Simulation summary

When zinc-blende CoN is calculated with BLYP, the volume is 10 Å³/atom.